First-principles data

| compound | system | theory | remark | result |
|---|---|---|---|---|
| gaseous MnI(CO)4 | name: tetracarbonyliodomanganese | B2GP-PLYP-D3(BJ)//ωB97X-D3(BJ) | not checked against measurements; spin-contaminated | adiabatic electron affinity 2.20 eV |
| gaseous AlH2(NH2) | name: amidodihydridoaluminium | r2SCAN-D4//ωB97X-D3(BJ) | not checked against measurements; the ion is at best metastable | adiabatic electron affinity 0.00 eV; anion vertical detachment energy 0.61 eV |
| gaseous W(CO)2(NO) | name: dicarbonyl(nitrosyl)tungsten | PBE0-D3(BJ)//ωB97X-D3(BJ) | not checked against measurements; a ground state's spin is unsure | adiabatic electron affinity 1.89 eV; anion vertical detachment energy 2.26 eV |
| gaseous SiH3(NSi2H6) | name: trisilylamine (TSA) | ωB97M-V//ωB97X-D3(BJ) | not checked against measurements; the ion is at best metastable | adiabatic electron affinity -0.73 eV; anion vertical detachment energy 1.01 eV |
| gaseous AlMe2(NEtMe) | name: (ethylmethylamido)dimethylaluminium | PBE0-D3(BJ)//ωB97X-D3(BJ) | not checked against measurements; the ion is at best metastable | adiabatic electron affinity -0.11 eV; anion vertical detachment energy 0.52 eV |
| gaseous MoI | name: molybdenum monoiodide | PBE0-D3(BJ)//ωB97X-D3(BJ) | not checked against measurements | adiabatic electron affinity 1.40 eV |
| gaseous CH3CHCH2CH2CH2CH3 | - | ωB97M-V//ωB97X-D3(BJ) | not checked against measurements; the ion is at best metastable | adiabatic electron affinity -0.13 eV |
| gaseous IrCp(CO)(PMe3) | name: carbonyl(cyclopentadienyl)(trimethylphosphine)iridium | ωB97M-V//ωB97X-D3(BJ) | not checked against measurements; the ion is at best metastable; a dipole-bound anion wouldn't show in this basis | adiabatic electron affinity -0.53 eV |
| gaseous BF2Cl | name: chlorodifluoroborane | PBE0-D3(BJ)//ωB97X-D3(BJ) | not checked against measurements; the ion is at best metastable | adiabatic electron affinity -0.08 eV; anion vertical detachment energy 1.65 eV |
| gaseous RuCpCl | name: chloro(cyclopentadienyl)ruthenium | ωB97M-V//ωB97X-D3(BJ) | not checked against measurements; a ground state's spin is unsure | adiabatic electron affinity 0.87 eV; anion vertical detachment energy 0.95 eV |
| gaseous MgCp(NHMe) | name: (cyclopentadienyl)(methylamido)magnesium | B2GP-PLYP-D3(BJ)//ωB97X-D3(BJ) | not checked against measurements; the ion is at best metastable | adiabatic electron affinity -0.02 eV; anion vertical detachment energy 0.56 eV |
| gaseous GaF2(C2H4) | name: (ethylene)difluorogallium | ωB97M-V//ωB97X-D3(BJ) | not checked against measurements | adiabatic electron affinity (the anion is in loosely held pieces) 2.67 eV |
| gaseous Ni(C2Me2)(CO)3 | name: (2-butyne)tricarbonylnickel | B2GP-PLYP-D3(BJ)//ωB97X-D3(BJ) | not checked against measurements; spin-contaminated | adiabatic electron affinity (the anion is in loosely held pieces) -0.02 eV; anion vertical detachment energy (the anion is in loosely held pieces) 0.99 eV |
| gaseous GeMe3(OPh) | name: trimethyl(phenoxy)germane | r2SCAN-D4//ωB97X-D3(BJ) | not checked against measurements; the ion is at best metastable | adiabatic electron affinity -0.39 eV; anion vertical detachment energy 2.04 eV |
| gaseous PMe2(SMe) | name: (methanethiolato)dimethylphosphine | r2SCAN-D4//ωB97X-D3(BJ) | not checked against measurements; the ion is at best metastable | adiabatic electron affinity -0.34 eV; anion vertical detachment energy 1.05 eV |
| gaseous Si(iPr)3 | name: triisopropylsilicon | ωB97M-V//ωB97X-D3(BJ) | - | adiabatic electron affinity 1.15 eV |
| gaseous CuCp(NMe3) | name: (cyclopentadienyl)(trimethylamine)copper | ωB97M-V//ωB97X-D3(BJ) | not checked against measurements; the ion is at best metastable; a dipole-bound anion wouldn't show in this basis | adiabatic electron affinity (the anion is in loosely held pieces) -0.60 eV |
| gaseous Ru(OMe) | name: methoxoruthenium | ωB97M-V//ωB97X-D3(BJ) | not checked against measurements; unsure, as CCSD(T) disagrees; a ground state's spin is unsure | adiabatic electron affinity 0.83 eV; anion vertical detachment energy 0.91 eV |
| gaseous Sb(vinyl)Cl | name: chloro(vinyl)antimony | ωB97M-V//ωB97X-D3(BJ) | not checked against measurements | adiabatic electron affinity 1.60 eV |
| gaseous Si(tBu)Cl2 | name: (tert-butyl)dichlorosilicon | r2SCAN-D4//ωB97X-D3(BJ) | this method's mean absolute error is over its lab check's limit | adiabatic electron affinity 2.04 eV |
| gaseous Mn(MeCp)(CO)3 | name: tricarbonyl(methylcyclopentadienyl)manganese | B2GP-PLYP-D3(BJ)//ωB97X-D3(BJ) | not checked against measurements; the double hybrid and the other functionals disagree; spin-contaminated; a structure keeps a stray imaginary mode; the ion is at best metastable; a dipole-bound anion wouldn't show in this basis | adiabatic electron affinity -1.41 eV |
| gaseous In(NMe3) | name: (trimethylamine)indium | CCSD(T)//ωB97X-D3(BJ) | not checked against measurements; more diffuse functions might bind the anion more; the ion is at best metastable; a dipole-bound anion wouldn't show in this basis | adiabatic electron affinity 0.07 eV |
| gaseous ReF4 | name: rhenium tetrafluoride | CCSD(T)//ωB97X-D3(BJ) | not checked against measurements; a ground state's spin is unsure | adiabatic electron affinity 3.13 eV; anion vertical detachment energy 3.25 eV |
| gaseous Co(PF3)2 | name: bis(trifluorophosphine)cobalt | r2SCAN-D4//ωB97X-D3(BJ) | not checked against measurements; a ground state's spin is unsure | adiabatic electron affinity 1.69 eV; anion vertical detachment energy 2.25 eV |
| gaseous SbH(NHMe)2 | name: hydridobis(methylamido)antimony | B2GP-PLYP-D3(BJ)//ωB97X-D3(BJ) | not checked against measurements; the ion is at best metastable | adiabatic electron affinity -0.29 eV; anion vertical detachment energy 0.84 eV |
| gaseous MoF(OH) | name: fluoro(hydroxo)molybdenum | CCSD(T)//ωB97X-D3(BJ) | not checked against measurements; a ground state's spin is unsure | adiabatic electron affinity 1.00 eV; anion vertical detachment energy 1.58 eV |
| gaseous AlMe2F | name: fluorodimethylaluminium | PBE0-D3(BJ)//ωB97X-D3(BJ) | not checked against measurements; the ion is at best metastable | adiabatic electron affinity 0.17 eV; anion vertical detachment energy 0.96 eV |
| gaseous Al(OMe)3 | name: trimethoxoaluminium | ωB97M-V//ωB97X-D3(BJ) | not checked against measurements; the ion is at best metastable | adiabatic electron affinity -0.03 eV; anion vertical detachment energy 1.07 eV |
| gaseous BMe(NH2) | name: amido(methyl)boron | B2GP-PLYP-D3(BJ)//ωB97X-D3(BJ) | not checked against measurements; more diffuse functions might bind the anion more | adiabatic electron affinity -0.07 eV; anion vertical detachment energy 0.12 eV |
| gaseous Si(CH2tBu)Cl3 | name: trichloro(neopentyl)silane | ωB97M-V//ωB97X-D3(BJ) | - | adiabatic electron affinity 0.28 eV |
| gaseous GeMe3(StBu) | name: (tert-butanethiolato)trimethylgermane | r2SCAN-D4//ωB97X-D3(BJ) | not checked against measurements; the ion is at best metastable | adiabatic electron affinity -0.44 eV; anion vertical detachment energy 1.17 eV |
| gaseous Si(OMe)(OEt) | name: ethoxo(methoxo)silicon | PBE0-D3(BJ)//ωB97X-D3(BJ) | not checked against measurements; more diffuse functions might bind the anion more; the ion is at best metastable | adiabatic electron affinity -0.08 eV; anion vertical detachment energy 0.25 eV |